Relaxed structures from a DFT study of BH3 adsorbed on Mo(321) precovered with 3.6 N(CH3)2 per nm²

They can include metastable forms and reference structures, such as a clean host or a free molecule. Learned potentials proposed many of the starting structures, and made any amorphous part.

A slab (BC8H27Mo66N4), relaxed in rev-vdW-DF2 with the first 30 atoms held:
106
Lattice="9.9571 0 0 -1.9914 11.1768 0 0 0 25" pbc="T T F"
Mo 0 0 6
Mo 7.966 1.863 6
Mo 5.974 3.726 6
Mo 3.983 5.588 6
Mo 1.991 7.451 6
Mo 0 9.314 6
Mo 2.987 0.532 6.841
Mo 0.996 2.395 6.841
Mo 8.961 4.258 6.841
Mo 6.97 6.121 6.841
Mo 4.978 7.983 6.841
Mo 2.987 9.846 6.841
Mo 5.974 1.065 7.683
Mo 3.983 2.927 7.683
Mo 1.991 4.79 7.683
Mo 0 6.653 7.683
Mo 7.966 8.516 7.683
Mo 5.974 10.379 7.683
Mo 8.961 1.597 8.525
Mo 6.97 3.46 8.525
Mo 4.978 5.322 8.525
Mo 2.987 7.185 8.525
Mo 0.996 9.048 8.525
Mo -0.996 10.911 8.525
Mo 3.983 0.266 9.366
Mo 1.991 2.129 9.366
Mo 0 3.992 9.366
Mo 7.966 5.854 9.366
Mo 5.974 7.717 9.366
Mo 3.983 9.58 9.366
Mo 6.981 0.814 10.215
Mo 4.988 2.67 10.233
Mo 3.006 4.532 10.216
Mo 1.002 6.396 10.192
Mo -0.981 8.251 10.233
Mo 6.99 10.121 10.205
Mo 4.022 6.89 11.049
Mo 0.029 1.307 11.061
Mo 8.001 3.173 11.062
Mo 6.018 5.047 11.075
Mo 2.027 8.762 11.071
Mo 0.045 10.629 11.066
Mo 1.013 3.728 11.839
Mo 4.981 9.309 11.825
Mo 4.988 0.013 11.913
Mo 2.985 1.882 11.897
Mo -0.984 5.609 11.914
Mo 6.974 7.488 11.876
Mo 1.97 6.088 12.722
Mo 7.952 0.472 12.752
Mo 5.977 2.362 12.796
Mo 4.007 4.201 12.811
Mo -0.047 7.962 12.789
Mo 7.948 9.811 12.78
Mo 0.987 1.096 13.434
Mo 8.982 2.975 13.464
Mo 6.996 4.838 13.461
Mo 5.012 6.659 13.509
Mo 2.989 8.597 13.469
Mo 0.973 10.451 13.476
Mo -0.052 5.242 14.282
Mo 6.005 9.053 14.308
Mo 3.991 10.84 14.268
Mo 2.083 3.53 14.352
Mo 3.934 1.53 14.477
H 2.334 6.743 14.462
Mo 7.971 7.189 14.466
B 3.213 5.624 14.634
H 4.193 6.18 15.257
H 2.609 5.015 15.582
H 6.762 2.207 15.914
H -1.362 9.917 15.92
N 5.306 0.664 16.009
N -0.793 6.175 16.029
N 7.08 8.438 16.044
H 1.164 1.076 16.086
N 2.793 2.446 16.093
H 0.663 7.721 16.069
H 7.689 4.718 16.491
C 6.359 1.484 16.639
H 4.383 3.749 16.621
C 7.858 9.539 16.643
H 1.901 10.368 16.596
H 5.752 6.919 16.71
C 0.208 6.983 16.747
C 1.75 1.681 16.797
H 7.198 10.379 16.94
H 7.193 0.842 16.984
C 8.507 5.264 16.983
C 2.724 10.957 17.027
C 3.544 3.22 17.095
C 6.241 7.827 17.089
H 1.009 6.337 17.159
H 1.052 2.364 17.319
H -0.727 4.521 17.374
H 5.455 8.529 17.429
H 3.484 10.252 17.42
H 5.971 2.028 17.519
H 2.19 0.999 17.55
H 2.891 3.968 17.586
H -0.256 7.519 17.595
H -1.572 9.193 17.552
H 8.1 5.823 17.845
H 4.331 0.364 17.885
H 3.936 2.556 17.885
H 6.853 7.564 17.972

A slab (BC8H27Mo66N4), relaxed in rev-vdW-DF2 with the first 30 atoms held:
106
Lattice="9.9571 0 0 -1.9914 11.1768 0 0 0 25" pbc="T T F"
Mo 0 0 6
Mo 7.966 1.863 6
Mo 5.974 3.726 6
Mo 3.983 5.588 6
Mo 1.991 7.451 6
Mo 0 9.314 6
Mo 2.987 0.532 6.841
Mo 0.996 2.395 6.841
Mo 8.961 4.258 6.841
Mo 6.97 6.121 6.841
Mo 4.978 7.983 6.841
Mo 2.987 9.846 6.841
Mo 5.974 1.065 7.683
Mo 3.983 2.927 7.683
Mo 1.991 4.79 7.683
Mo 0 6.653 7.683
Mo 7.966 8.516 7.683
Mo 5.974 10.379 7.683
Mo 8.961 1.597 8.525
Mo 6.97 3.46 8.525
Mo 4.978 5.322 8.525
Mo 2.987 7.185 8.525
Mo 0.996 9.048 8.525
Mo -0.996 10.911 8.525
Mo 3.983 0.266 9.366
Mo 1.991 2.129 9.366
Mo 0 3.992 9.366
Mo 7.966 5.854 9.366
Mo 5.974 7.717 9.366
Mo 3.983 9.58 9.366
Mo 6.983 0.813 10.215
Mo 4.991 2.668 10.229
Mo 3.008 4.534 10.211
Mo 1.004 6.399 10.208
Mo -0.984 8.252 10.235
Mo 6.991 10.128 10.205
Mo 0.034 1.309 11.059
Mo 7.998 3.178 11.055
Mo 6.017 5.051 11.085
Mo 4.012 6.902 11.06
Mo 2.018 8.756 11.058
Mo 0.046 10.624 11.075
Mo 0.999 3.733 11.817
Mo 4.982 9.307 11.825
Mo 4.99 0.015 11.918
Mo 2.986 1.886 11.879
Mo -0.977 5.614 11.913
Mo 6.989 7.483 11.874
Mo 7.966 0.478 12.748
Mo 1.98 6.075 12.733
Mo 5.963 2.367 12.796
Mo 3.98 4.179 12.785
Mo -0.023 7.968 12.798
Mo 7.956 9.803 12.778
Mo 1.011 1.132 13.446
Mo 8.967 2.989 13.442
Mo 6.973 4.84 13.462
Mo 4.983 6.66 13.498
Mo 2.988 8.58 13.519
Mo 0.988 10.463 13.476
Mo 2.005 3.442 14.309
Mo 0.006 5.258 14.288
Mo 6 9.061 14.296
Mo 4.013 10.865 14.276
Mo 3.968 1.567 14.48
Mo 7.964 7.191 14.454
B 3.036 6.646 14.876
H 4.246 6.352 15.241
H 2.756 7.847 15.292
H 2.377 5.937 15.632
H 6.74 2.244 15.941
H -1.391 9.973 15.891
N 5.303 0.685 16.011
N -0.839 6.144 16.025
N 7.084 8.458 16.032
N 2.892 2.626 16.073
H 0.519 7.766 16.206
H 4.386 4.122 16.268
H 7.719 4.577 16.347
H 1.447 1.101 16.38
C 7.834 9.589 16.616
H 1.89 10.389 16.586
C 6.326 1.524 16.661
H 5.777 6.93 16.715
C 0.045 6.997 16.834
C 1.954 1.898 16.944
C 3.626 3.615 16.88
C 8.442 5.183 16.913
H 7.151 10.418 16.892
H 7.158 0.896 17.039
C 2.716 10.97 17.02
C 6.254 7.848 17.083
H 2.941 4.38 17.292
H 0.843 6.395 17.308
H 1.183 2.582 17.35
H -0.778 4.497 17.376
H 5.457 8.542 17.416
H 3.472 10.258 17.407
H 5.903 2.071 17.523
H -1.595 9.274 17.535
H -0.525 7.491 17.642
H 4.123 3.12 17.735
H 7.909 5.704 17.73
H 2.484 1.442 17.801
H 4.328 0.374 17.881
H 6.87 7.606 17.97

A slab (BC8H27Mo66N4), relaxed in rev-vdW-DF2 with the first 30 atoms held:
106
Lattice="9.9571 0 0 -1.9914 11.1768 0 0 0 25" pbc="T T F"
Mo 0 0 6
Mo 7.966 1.863 6
Mo 5.974 3.726 6
Mo 3.983 5.588 6
Mo 1.991 7.451 6
Mo 0 9.314 6
Mo 2.987 0.532 6.841
Mo 0.996 2.395 6.841
Mo 8.961 4.258 6.841
Mo 6.97 6.121 6.841
Mo 4.978 7.983 6.841
Mo 2.987 9.846 6.841
Mo 5.974 1.065 7.683
Mo 3.983 2.927 7.683
Mo 1.991 4.79 7.683
Mo 0 6.653 7.683
Mo 7.966 8.516 7.683
Mo 5.974 10.379 7.683
Mo 8.961 1.597 8.525
Mo 6.97 3.46 8.525
Mo 4.978 5.322 8.525
Mo 2.987 7.185 8.525
Mo 0.996 9.048 8.525
Mo -0.996 10.911 8.525
Mo 3.983 0.266 9.366
Mo 1.991 2.129 9.366
Mo 0 3.992 9.366
Mo 7.966 5.854 9.366
Mo 5.974 7.717 9.366
Mo 3.983 9.58 9.366
Mo 6.987 0.809 10.212
Mo 4.992 2.683 10.22
Mo 3.009 4.535 10.216
Mo 1.006 6.395 10.197
Mo -0.986 8.244 10.236
Mo 6.979 10.116 10.221
Mo 0.033 1.304 11.068
Mo 8.002 3.167 11.06
Mo 6.025 5.056 11.082
Mo 4.034 6.902 11.057
Mo 2.027 8.756 11.062
Mo 0.027 10.618 11.05
Mo 4.971 0.013 11.813
Mo 1.022 3.725 11.847
Mo 3 1.869 11.902
Mo -0.979 5.596 11.908
Mo 6.978 7.496 11.906
Mo 4.973 9.326 11.881
Mo 1.983 6.093 12.735
Mo 7.947 0.465 12.775
Mo 5.978 2.344 12.773
Mo 4.012 4.238 12.799
Mo -0.053 7.947 12.799
Mo 7.929 9.81 12.8
Mo 0.96 1.081 13.438
Mo 0.968 10.425 13.438
Mo 8.99 2.95 13.464
Mo 7.008 4.826 13.457
Mo 5.033 6.704 13.534
Mo 2.971 8.603 13.462
Mo 3.945 1.508 14.283
Mo -0.031 5.216 14.274
Mo 3.943 10.89 14.282
Mo 2.125 3.537 14.361
H 2.375 6.746 14.478
Mo 8.022 7.177 14.459
Mo 5.963 9.055 14.475
B 3.252 5.621 14.645
H 4.236 6.176 15.275
H 2.669 4.991 15.599
H -1.14 9.97 15.662
N 3.124 2.448 16.02
N -0.818 6.033 16.048
N 7.35 8.481 16.033
N 4.758 10.094 16.067
H 4.833 3.693 16.195
H 0.699 7.508 16.234
H 8.009 0.612 16.304
H 1.462 1.165 16.326
H 3.441 8.443 16.317
H 7.627 4.572 16.373
C -1.681 9.528 16.51
C 4.119 3.161 16.839
C 0.218 6.722 16.836
C 7.275 0.029 16.88
C 2.227 1.697 16.912
C 8.479 5.025 16.901
H 6.031 7.061 16.909
C 3.781 9.334 16.869
H 7.731 10.328 17.039
H 2.895 9.955 17.104
H 6.458 0.71 17.194
H 9.185 4.215 17.168
H 0.995 6.007 17.173
C 6.737 7.849 17.209
H -0.947 9.104 17.218
H 2.792 0.954 17.509
H 4.678 2.446 17.473
H 3.63 3.897 17.509
H 1.713 2.381 17.616
H -0.213 7.185 17.744
H 8.116 5.475 17.844
H 6.202 8.595 17.819
H 4.221 8.999 17.827
H 5.764 10.828 17.804
H 7.514 7.405 17.855

A slab (BC8H27Mo66N4), relaxed in rev-vdW-DF2 with the first 30 atoms held:
106
Lattice="9.9571 0 0 -1.9914 11.1768 0 0 0 25" pbc="T T F"
Mo 0 0 6
Mo 7.966 1.863 6
Mo 5.974 3.726 6
Mo 3.983 5.588 6
Mo 1.991 7.451 6
Mo 0 9.314 6
Mo 2.987 0.532 6.841
Mo 0.996 2.395 6.841
Mo 8.961 4.258 6.841
Mo 6.97 6.121 6.841
Mo 4.978 7.983 6.841
Mo 2.987 9.846 6.841
Mo 5.974 1.065 7.683
Mo 3.983 2.927 7.683
Mo 1.991 4.79 7.683
Mo 0 6.653 7.683
Mo 7.966 8.516 7.683
Mo 5.974 10.379 7.683
Mo 8.961 1.597 8.525
Mo 6.97 3.46 8.525
Mo 4.978 5.322 8.525
Mo 2.987 7.185 8.525
Mo 0.996 9.048 8.525
Mo -0.996 10.911 8.525
Mo 3.983 0.266 9.366
Mo 1.991 2.129 9.366
Mo 0 3.992 9.366
Mo 7.966 5.854 9.366
Mo 5.974 7.717 9.366
Mo 3.983 9.58 9.366
Mo 6.983 0.802 10.224
Mo 4.994 2.666 10.225
Mo 3.015 4.537 10.21
Mo 1.01 6.402 10.224
Mo -0.989 8.248 10.219
Mo 6.988 10.123 10.214
Mo 2.009 8.77 11.025
Mo 0.032 1.312 11.052
Mo 7.996 3.163 11.057
Mo 6.015 5.046 11.086
Mo 4.017 6.905 11.073
Mo 0.045 10.626 11.068
Mo 0.993 3.735 11.806
Mo 4.989 9.313 11.842
Mo 4.983 0.012 11.921
Mo 2.989 1.895 11.874
Mo -0.994 5.603 11.912
Mo 6.971 7.494 11.919
Mo 1.976 6.061 12.732
Mo 7.989 9.824 12.748
Mo 7.958 0.45 12.786
Mo 5.956 2.36 12.803
Mo 3.975 4.21 12.781
Mo -0.024 7.964 12.792
Mo 1.016 1.131 13.442
Mo 8.957 2.963 13.439
Mo 6.979 4.826 13.462
Mo 5.022 6.66 13.53
Mo 2.974 8.566 13.454
Mo 0.99 10.479 13.463
Mo 1.997 3.441 14.297
Mo 0.006 5.236 14.254
Mo 3.99 10.883 14.297
Mo 5.985 9.043 14.396
Mo 3.986 1.597 14.483
Mo 8.045 7.244 14.463
B 4.136 7.907 15.283
H 2.891 8.094 15.42
H 4.452 6.702 15.514
H -1.305 10.214 15.63
N 5.286 0.701 16.028
H 6.706 2.276 16.003
N -0.744 6.148 16.013
N 7.355 8.581 16.03
H 4.746 8.738 16.016
N 2.972 2.749 16.06
H 4.462 4.261 16.099
H 0.708 7.687 16.131
H 7.735 4.668 16.399
H 1.595 1.206 16.535
C 8.144 9.742 16.483
H 1.874 10.385 16.553
C 6.278 1.552 16.71
C 3.694 3.83 16.756
C 0.263 6.91 16.768
C 8.576 5.163 16.908
C 2.076 2.071 17.012
H 6.258 7.015 16.968
H 7.488 10.495 16.963
C 2.677 10.977 17.017
H 7.104 0.933 17.113
H 3.003 4.643 17.058
H 1.078 6.246 17.119
H -0.656 4.381 17.21
C 6.804 7.931 17.231
H -1.053 9.431 17.226
H 1.282 2.758 17.366
H 3.429 10.278 17.431
H 5.816 2.093 17.557
H 4.173 3.445 17.676
H -0.185 7.385 17.662
H 8.202 5.643 17.831
H 6.108 8.607 17.761
H 4.248 0.374 17.861
H 2.636 1.725 17.9
H 7.617 7.679 17.932
